Computed values

According to optB86b-vdW, a Li-for-Au substitution in β-Ti₃Au (1 in every 8 substituted) has a density of states within about 0.4 eV of the Fermi energy of 1.206 states/eV per atom.